Task: estimate the RPBE result for the (41-53) twin boundary in WC-type TaN (remark: not checked against measurements; a lower structure may exist).
Answer: grain boundary energy 2.585 J/m²

Task: estimate the r²SCAN result for the Σ3 (110) twist grain boundary in fcc Au (remark: this method missed its lab check).
Answer: grain boundary energy 0.292 J/m² and excess volume per area 0.34 Å